[r²SCAN on HSE06 geometries] wurtzite gallium nitride (P6_3mc), complex of indium substituting for gallium and manganese substituting for gallium (In_{Ga}–Mn_{Ga}), charge 0, spin 2, about Cs symmetry, nucleus: Ga with 4 N at 1.92 to 1.96 Å, 3.22 Å from the atom with the most spin, mean of 2 alike: ⁶⁹Ga quadrupole coupling constant = 3.19 MHz, local spin population from Voronoi analysis = 0.014 electrons